formula & symmetry & system & functional & formation energy per atom [eV/atom] & experiment \\
\hline
Sr2Ca3Si2N6 & #15 & - & r2SCAN & -1.3 & - \\
Na5TlCo2Hf2V6O24 & #15 & - & r2SCAN & -2.5 & - \\
TiSn2O6 & #35 & - & HSE06 & -2.2 & - \\
Cs3LiSi4 & P63mc & - & r2SCAN & 0.1 & - \\
Ca8Cu8BiP7 & #187 & - & r2SCAN & -0.9 & - \\
Ni2SiO4 & Imma & - & r2SCAN+U & -2.0 & Ni2SiO4 (olivine, Pnma): formation enthalpy -1396.5 kJ/mol (298 K) \\
AgCu9Be5Si5Te20 & #82 & - & r2SCAN+rVV10 & -0.2 & - \\
ZrSiS & #129 & - & r2SCAN & -1.4 & - \\
W17Re12 & #217 & - & r2SCAN & 0.1 & - \\
Li2Al7O2N6F & #119 & - & r2SCAN & -2.1 & - \\
Sr4CuO6 & C2/c & - & r2SCAN & -2.3 & - \\
Li3Pr4InMo8O32 & C2 & - & r2SCANh & -2.5 & - \\
Na8GaAl4HSi6BO26F & #1 & - & r2SCAN & -2.7 & - \\
Pb26HgSe27 & #225 & without spin polarization & HSEsol & -0.6 & - \\
Ag20Bi3TcF32 & #82 & - & r2SCAN & -1.5 & - \\
Sc7Ga(AsO4)8 & #42 & without spin polarization & r2SCAN & -2.3 & - \\
KNaBa7Al12O24Te & #160 & - & r2SCAN & -3.1 & - \\
CaIr2SiAs & P4/nmm & - & r2SCAN & -0.8 & - \\
Li5TlO4 & #137 & - & r2SCAN & -1.7 & - \\
Cu3PaSe4 & #215 & - & r2SCAN & -0.5 & - \\
RaMgF4 & #63 & - & r2SCAN+rVV10 & -4.0 & - \\
Sc8Hf2N9 & #2 & - & r2SCAN & -2.1 & - \\
TlBa2TaNb2O10 & #63 & - & r2SCAN & -3.0 & - \\
CsPt5Ga8 & #164 & - & r2SCAN & -0.5 & - \\
Yb2Pa2O7 & Fd-3m & - & r2SCAN & -3.7 & - \\
CaAl3 & #11 & without spin polarization & r2SCAN & -0.3 & - \\
Cs2RbLuH6 & #225 & - & r2SCAN & -0.4 & - \\
AgGaP2S6 & #4 & - & r2SCAN+rVV10 & -0.4 & - \\
MgSnTaS6 & #149 & - & r2SCAN & -0.8 & - \\
TlSn30TcSe32 & #1 & - & r2SCAN+rVV10 & -0.4 & - \\
ZrV17B36 & P6/mmm & - & PBEsol & -0.8 & - \\
TiMo2In & P4/nmm & - & r2SCAN & -0.1 & - \\